Computed values

ωB97X-D3(BJ) predicts that gaseous ZnO (name: zinc monoxide) (remark: the neutral has a lower form) has a zero-point energy of 0.036 eV and a harmonic wavenumber of 573 cm-1.
ωB97X-D3(BJ) predicts that gaseous MoCl2Br2⁺ (doublet, cation of: dibromodichloromolybdenum) has a zero-point energy of 0.137 eV, a lowest harmonic wavenumber of 66 cm-1 and a highest harmonic wavenumber of 524 cm-1.
ωB97X-D3(BJ) predicts that gaseous ZnH(NEt2)⁻ (doublet, anion of: (diethylamido)hydridozinc) (remark: the ion is at best metastable) has a zero-point energy of 3.863 eV.
ωB97X-D3(BJ) predicts that gaseous TiCl3I⁻ (doublet, anion of: trichloroiodotitanium) has a zero-point energy of 0.115 eV, a lowest harmonic wavenumber of 40 cm-1 and a highest harmonic wavenumber of 434 cm-1.
ωB97X-D3(BJ) gives gaseous SbH2(tBu)⁺ (doublet, cation of: (tert-butyl)dihydridoantimony) a zero-point energy of 3.668 eV.
ωB97X-D3(BJ) predicts that gaseous (SiMe2O)3⁺ (doublet, cation of: hexamethylcyclotrisiloxane) has a zero-point energy of 6.469 eV.
ωB97X-D3(BJ) gives gaseous SiCl3(NH2)⁺ (doublet, cation of: aminotrichlorosilane) a zero-point energy of 0.841 eV, a lowest harmonic wavenumber of 124 cm-1 and a highest harmonic wavenumber of 3542 cm-1.
ωB97X-D3(BJ) predicts that gaseous MgCl(NH2) (name: amidochloromagnesium) has a zero-point energy of 0.690 eV, a lowest harmonic wavenumber of 121 cm-1 and a highest harmonic wavenumber of 3672 cm-1.
ωB97X-D3(BJ) predicts that gaseous AlMe(NMe2)2 (name: bis(dimethylamido)(methyl)aluminium) has a zero-point energy of 5.491 eV.
ωB97X-D3(BJ) predicts that gaseous InHMe (name: hydrido(methyl)indium) has a zero-point energy of 1.080 eV, a lowest harmonic wavenumber of 69 cm-1 and a highest harmonic wavenumber of 3176 cm-1.
ωB97X-D3(BJ) gives gaseous RuCl2Br2⁺ (doublet, cation of: dibromodichlororuthenium) a zero-point energy of 0.132 eV, a lowest harmonic wavenumber of 64 cm-1 and a highest harmonic wavenumber of 510 cm-1.
ωB97X-D3(BJ) predicts that gaseous GeCl2(PMe3)⁺ (doublet, cation of: dichloro(trimethylphosphine)germanium) has a zero-point energy of 3.225 eV.
ωB97X-D3(BJ) predicts that gaseous VOCl⁻ (quartet, anion of: chlorooxovanadium) has a zero-point energy of 0.086 eV.
ωB97X-D3(BJ) gives gaseous VI4 (name: vanadium tetraiodide) a zero-point energy of 0.093 eV, a lowest harmonic wavenumber of 41 cm-1 and a highest harmonic wavenumber of 364 cm-1.
ωB97X-D3(BJ) predicts that gaseous BMe2(AsH3) (name: (arsine)dimethylboron) (remark: the neutral has a lower form) has a zero-point energy of 2.759 eV.
ωB97X-D3(BJ) predicts that gaseous ReO(OMe) (name: methoxooxorhenium) has a zero-point energy of 1.223 eV, a lowest harmonic wavenumber of 74 cm-1 and a highest harmonic wavenumber of 3153 cm-1.
ωB97X-D3(BJ) predicts that gaseous Ge(O)H⁻ (singlet, anion of: hydridooxogermanium) has a zero-point energy of 0.190 eV.
ωB97X-D3(BJ) predicts that gaseous SeEt2 (name: diethylselenium) has a zero-point energy of 3.626 eV.
ωB97X-D3(BJ) predicts that gaseous SbOF2⁺ (triplet, cation of: difluorooxoantimony) (remark: a ground state's spin is unsure) has a zero-point energy of 0.131 eV.
ωB97X-D3(BJ) predicts that gaseous BMe2(CH2tBu)⁺ (doublet, cation of: dimethyl(neopentyl)borane) has a zero-point energy of 6.134 eV.
ωB97X-D3(BJ) gives gaseous GeCl2(thf)⁻ (doublet, in loosely held pieces, anion of: dichloro(tetrahydrofuran)germanium) a zero-point energy of 3.281 eV.
ωB97X-D3(BJ) gives gaseous HfCl3(acac)⁻ (doublet, anion of: (acetylacetonato)trichlorohafnium) a zero-point energy of 3.112 eV.
ωB97X-D3(BJ) gives gaseous Si(iBu)F2 (name: difluoro(isobutyl)silicon) a zero-point energy of 3.501 eV.
ωB97X-D3(BJ) predicts that gaseous GeHEt3 (name: triethylgermane) has a zero-point energy of 5.599 eV.